Computed values

Ba$_2$GaBi$_4$ intermetallic (space group I4/mmm) / r2SCAN+rVV10 / principal EFG component V$_{zz}$ at the Ba site: 4.03 ×10²¹ V/m² / quadrupole asymmetry parameter for barium: 0.51 / modulus of the barium nuclear quadrupole coupling e²Qq/h: 23.0 MHz / highest pure quadrupole resonance frequency of barium: 12.0 MHz / principal EFG component V$_{zz}$ at the Ga site: 3.65 ×10²¹ V/m² / quadrupole asymmetry parameter for gallium: 0.00
HfCo$_2$Pd intermetallic (space group P4/mmm) / r²SCAN / imaginary part of the interband dielectric function at 3 eV: 23 / imaginary part of the interband dielectric function at 5 eV: 7.3
SSe$_3$Te$_3$Y$_8$ (space group R$\bar{3}$m) / r2SCAN+rVV10 / DOS at E$_F$ with SOC: 0.33 per eV per atom
AsS$_2$ (space group P2$_1$) / r2SCAN+rVV10 / single-crystal elastic constant C11: 36.0 GPa / single-crystal elastic constant C12: 2.8 GPa / single-crystal elastic constant C13: 13.0 GPa / single-crystal elastic constant C22: 43.7 GPa / single-crystal elastic constant C23: 6.1 GPa / single-crystal elastic constant C33: 36.3 GPa
C10H10BiN11 (space group Cmc21) / r2SCAN+rVV10 / calculated minimum direct band gap: 3.23 eV / calculated E$_{gap}$ with SO coupling: 2.85 eV
α-strontium metasilicate / HSE / calculated minimum direct band gap: 6.48 eV / calculated E$_{gap}$ with SO coupling: 6.43 eV
BrHIPu (space group R3m) / r2SCAN+rVV10 / calculated minimum direct band gap: 0.66 eV
C$_{16}$H$_{10}$N$_4$ (space group P$\bar{1}$) / r2SCAN+rVV10 shifted to the HSE06 gap / calculated energy difference ΔE (absorption onset minus band gap): 0.02 eV / direct absorption onset at α = 10 μm⁻¹: 3.07 eV / optical absorption coefficient for vertical transitions at a wavelength of 589 nm: 0.00 per μm / ideal solar conversion efficiency of a 0.5 micron thick PV cell without phonon-assisted absorption: 11.2 %
SrCa$_2$Al$_9$ intermetallic (space group R$\bar{3}$m) / r²SCAN / modulus of rigidity: 35.9 GPa / elastic modulus (E): 90.3 GPa / negative ratio of transverse to axial strain: 0.26 / ρ: 2.73 g/cc / K: 61.9 GPa / universal anisotropic index: 0.21
NaCa2MnCl8 (space group P2/m) / r2SCAN+U+rVV10 / Mn–Cl nearest-neighbor distance: 2.32 Å / Ca–Cl nearest-neighbor distance: 2.68 Å / Na–Cl nearest-neighbor distance: 2.70 Å
olivine dicobalt silicate / r2SCAN+U / effective mass of electrons along the crystallographic b axis: 3.9 m₀
thulium iridium germanide (TmIrGe) (space group Pnma) / r²SCAN / volume-normalised absorption cross-section of a small spherical particle in water over 400–700 nm: 12 μm²/μm³ / volume-normalised absorption cross-section of a small spherical particle in water over 700–1350 nm: 5.2 μm²/μm³
CoPd$_2$Au intermetallic (space group R$\bar{3}$m) / r²SCAN / Co-site μ$_{spin}$ magnitude (incl. SOC): 2.26 Bohr magnetons / Pd-site μ$_{spin}$ magnitude (incl. SOC): 0.24 Bohr magnetons / total spin magnetic moment with spin-orbit coupling: 2.61 μB per formula unit
gadolinium bismuth fluoride (GdBiF$_6$) (space group Amm2) / HSE / calculated minimum direct band gap: 6.53 eV / calculated E$_{gap}$ with SO coupling: 5.57 eV
Dy$_2$Pd$_2$In intermetallic (space group P4/mbm) / r²SCAN / product of resistivity and electron mean free path along the least favourable axis: 21.8 ×10⁻¹⁶ Ω m²
silver cobalt fluoride (AgCoF$_5$) (space group C2/c) / r2SCAN+U / pressure derivative of the band gap: -22.3 meV/GPa / calculated V(dE_g/dV): 0.74 eV / calculated dE_g^dir/d ln V: 0.37 eV / logarithmic derivative of the magnetic moment with respect to volume: -0.05 / K: 33.2 GPa
titanium molybdenum carbide (Ti$_2$Mo$_2$C$_3$) (space group C2/m) / r²SCAN / electron occupation of the 3d subshell per titanium atom: 2.8 / E$_F$-referenced center of mass of the occupied Ti 3d partial DOS: -2.96 eV / electron occupation of the 4d subshell per molybdenum atom: 5.0 / E$_F$-referenced center of mass of the occupied Mo 4d partial DOS: -4.07 eV / electron occupation of the 2p subshell per carbon atom: 3.2 / E$_F$-referenced center of mass of the occupied C 2p partial DOS: -4.74 eV
Cs2EuF5 (space group C2/m) / r²SCAN / effective mass of electrons: 43.00 m₀
NbRu$_4$Al$_3$ intermetallic (space group Pmmm) / r²SCAN / single-crystal elastic constant C44: 119 GPa / single-crystal elastic constant C55: 122 GPa / single-crystal elastic constant C66: 112 GPa
Br$_5$La$_4$P (space group C2/m) / r2SCAN+rVV10 / La–P nearest-neighbor distance: 2.79 Å / La–Br nearest-neighbor distance: 3.04 Å
B$_2$BaBr$_8$ (space group C2/c) / r2SCAN+rVV10 / calculated band-gap energy: 4.57 eV
Ba$_2$Au$_4$Zn$_3$In intermetallic (space group P$\bar{4}$m2) / r²SCAN / CIE L*: 84 / CIELAB a*: 1 / color parameter b*: -1 / colour coordinate C* (CIELAB): 2
cesium rubidium tungsten fluoride (CsRbWF$_6$) (space group P$\bar{3}$1c) / r2SCAN+U / magnetic moment per atom: 0.22 μ_B/atom
I$_6$InK$_3$O$_{18}$ (space group P$\bar{1}$) / r²SCAN / modulus of rigidity: 21.3 GPa / elastic modulus (E): 51.8 GPa / negative ratio of transverse to axial strain: 0.21 / ρ: 4.54 g/cc / K: 29.6 GPa / universal anisotropic index: 0.33